Simulation summary

GGA-PBEsol predicts that a (100)-oriented BaOsGa3 surface in Pm-3m has a surface energy of 1.06 J m-2.
r2SCAN+rVV10 predicts that a (310)-oriented BiIn3Te3 surface in Cm has a surface energy of 0.41 J m-2.
r²SCAN predicts that a (20-1)-oriented LaPt2Al3 surface in C2/m has a surface energy of 1.37 J m-2.
r²SCAN predicts that a (100)-oriented cubic lead scandium tantalate surface has a surface energy of 1.05 J m-2.
r²SCAN predicts that a (10-10)-oriented Ho4Tl5 surface in P63/mcm has a surface energy of 0.87 J m-2.
r²SCAN gives a (11-20)-oriented CeNiAl surface in P-62m (no spin) a surface energy of 1.49 J m-2.
GGA-PBEsol gives a (11-20)-oriented WC-type vanadium nitride surface a surface energy of 3.68 J m-2.
r²SCAN gives the (10-11) surface of Nb3Mo3Al2 in R32 a surface energy of 2.58 J m-2.
r²SCAN predicts that a (221)-oriented Ta3Ga2 surface in P4/mbm has a surface energy of 2.56 J m-2.
r²SCAN predicts that a (100)-oriented K2Cu2Te5 surface in Cmcm has a surface energy of 0.24 J m-2.
r²SCAN predicts that a (101)-oriented Tl24PbHg7Br40 surface in I-4m2 has a surface energy of 0.11 J m-2.
r2SCAN+rVV10 predicts that the (100) facet of potassium niobate (KNbO3) in Amm2 has a surface energy of 1.12 J m-2.
r²SCAN predicts that the (113) surface of WMo in Cmmm has a surface energy of 3.43 J m-2.
r2SCAN+U gives a (221)-oriented Li2FeAlO4 surface in C2221 (remark: may be polar) a surface energy of 1.41 J m-2.
r2SCAN+rVV10 predicts that a (11-20)-oriented Mg5CdS6 surface in P31m has a surface energy of 0.70 J m-2.
r2SCAN+rVV10 predicts that a (001)-oriented LaGeSe3 surface in P21/c has a surface energy of 0.60 J m-2.
r2SCAN+rVV10 predicts that a (100)-oriented CoGa3(NO2)4(NO3)16 surface in C2 (no spin) has a surface energy of 0.18 J m-2.
r²SCAN predicts that a (10-12)-oriented AlB2-type ThNi2 surface (no spin) has a surface energy of 1.56 J m-2.
r²SCAN predicts that the (11-21) facet of tantalum digermanide (TaGe2) in P6222 has a surface energy of 1.47 J m-2.
r2SCAN+rVV10 predicts that a (110)-oriented K2ZnSe2 surface in Ibam has a surface energy of 0.35 J m-2.
r²SCAN gives a (10-11)-oriented ternary skutterudite Rh2Ge3S3 surface a surface energy of 0.99 J m-2.
r²SCAN predicts that a (101)-oriented SrCu9Si2 surface in I41/amd has a surface energy of 1.34 J m-2.
r²SCAN predicts that the (100) facet of Ba6Al2O8(O2) in I4/m has a surface energy of 0.62 J m-2.
r2SCAN+rVV10 gives a (100)-oriented CsSnTeSe2 surface in P-1 a surface energy of 0.23 J m-2.